First-principles data

| compound | space group | case | theory | remark | result |
|---|---|---|---|---|---|
| Ba2BiGe2 | Pmn2_1 | - | r2SCAN | - | calculated density 5.56 g/cc; signed distance to the hull of all other phases (positive above) 68 meV per atom; crystal binding energy relative to isolated atoms 3.57 eV atom⁻¹ |
| In2S5Te | P-1 | - | r²SCAN+rVV10 | - | cell volume per atom 24.0 Å³/atom |
| Mg4O5Sr | Pmmn | nonmagnetic calculation | r2SCAN | - | calculated density 4.05 g/cc; crystal binding energy relative to isolated atoms 5.18 eV atom⁻¹ |
| Fe13Si2 (221) surface | P-1 | - | r2SCAN | - | γ_surf 2.36 J m-2 |
| Cu2FeKO9V2 | Cmcm | - | r²SCAN+U | the magnetic order is undecided | maximum local magnetic moment 3.84 μ_B; μ0M 0.00 T; ferromagnetic stabilization energy relative to the lowest competing magnetic order -67 meV per magnetic atom |
| MgCuZn3 | R-3m | - | r2SCAN | - | calculated density 6.35 g/cc; signed distance to the hull of all other phases (positive above) 71 meV per atom; crystal binding energy relative to isolated atoms 2.09 eV atom⁻¹; N(EF) 0.27 per eV per atom |
| Bi3NiO6 | P6_3/mcm | - | r²SCAN+U+rVV10 | - | calculated density 8.09 g/cc; signed distance to the hull of all other phases (positive above) 231 meV per atom; N(EF) 0.37 per eV per atom |
| Fe3PS6 | Cm | - | HSE06 | - | calculated band gap 1.34 eV |
| In5SrV3 | P-1 | - | r2SCAN | - | maximum local magnetic moment 1.19 μ_B; μ0M 0.00 T; modulus of the electron spin polarization P(EF) 0.00 % |
| InPd2Ti2 (111) surface | P4/mbm | - | r2SCAN | perhaps lowered by a distortion | γ_surf 1.61 J m-2 |
| AuScO | Pbam | - | r²SCAN+rVV10 | - | ΔEf -2.39 eV atom⁻¹ |
| InSbSi2 | P2_1 | - | r²SCAN+rVV10 | - | calculated density 4.38 g/cc; signed distance to the hull of all other phases (positive above) 88 meV per atom; crystal binding energy relative to isolated atoms 3.78 eV atom⁻¹ |